Calculated properties

According to PBEsol+D3(BJ), In4GaAlN6 (space group Cm) (remark: doubtful: it includes the strain energy of another functional's geometry) has an energy relative to the composition-weighted average of Ga5AlN6 and In5AlN6 in their P31m forms of -3.765 meV per atom.